Computed values

formula & space group & case & theory & remark & result \\
\hline
Ti4Zn & I4/mmm & +2.4% biaxial strain in the (100) plane, other dimensions held & optB86b-vdW & - & average DOS within approximately ±0.2 eV of the Fermi level 1.388 states/eV per atom \\
Ga$_6$P$_2$As$_3$Sb & Pmm2, No. 25 & - & r2SCAN+rVV10 & - & V/N 22.5 A^3/atom \\
SnSe$_2$ & R$\bar{3}$m, No. 166 & - & r2SCAN+rVV10 & without LO-TO splitting & top zone-centre optical mode 252 cm^-1 \\
Hf2MnRh & P4/mmm & -1.6% uniaxial strain along [110] & SevenNet-l3i5 (machine-learned potential) & - & energy relative to the unstrained structure 0.727 meV per atom; uniaxial tensile stress (negative in compression) -0.862 GPa \\
SrSnSb$_2$O$_8$ & C2/m, No. 12 & - & r2SCAN+D3(BJ)-ATM & - & calculated smallest direct gap 2.392 eV \\
Cu$_2$Al$_3$ & P$\bar{3}$m1, No. 164 & - & optPBE-vdW & without LO-TO splitting & top zone-centre optical mode 329 cm^-1 \\
BaPdTe & I41md & - & PET-OMAD-S (machine-learned potential) & - & E$_{form}$ -1.16 eV per atom \\
CoInSb & F-43m & - & MACE-MPA-0 (machine-learned potential) & - & E$_{form}$ -0.05 eV per atom \\
ScHfN$_2$ & P6$_3$/mmc, No. 194 & - & PET-OMat-S (machine-learned potential) & without LO-TO splitting & top zone-centre optical mode 593 cm^-1 \\
AlNbPt$_2$ & P4/mmm, No. 123 & - & PBEsol & - & V/N 15.0 A^3/atom \\
CuHg2GaS4 & I-4 & - & PBEsol & - & lowest Γ-point phonon frequency excluding acoustic modes (imaginary reported as negative) 36.96 cm^-1 \\
Rb$_2$AgRhH$_6$ & P$\bar{3}$m1, No. 164 & -1.5% isotropic strain within the (0001) plane & r2SCAN+D3(BJ)-ATM & - & V/N 15.5 A^3/atom \\